First-principles data

## ThGaSi (I-4m2)
PBEsol results
compression modulus: 109 GPa

## IrNiGeSi (Pmm2)
MACE-MPA-0 (machine-learned potential) results
compression modulus: 147 GPa

## In6Te3Se2S (Cm)
PET-OMat-S+D3(BJ) (machine-learned potential) results
compression modulus: 26 GPa

## InGaAl10As12 (indium gallium aluminum arsenide) (Amm2)
PBEsol results
compression modulus: 71 GPa